Computed values

When a complex of C on the Si site and vanadium at the Si position in 4H-silicon carbide is calculated with r²SCAN, the E(d = 4.36 Å) − E(nearest pair) for q = +1 (lowest found) is 0.03 eV.
We ran r²SCAN on the B_{Ga}–In_{Ga} complex in gallium arsenide (GaAs) and found that its E(d = 5.67 Å) − E(nearest pair) for q = 0 (lowest found) is 0.05 eV.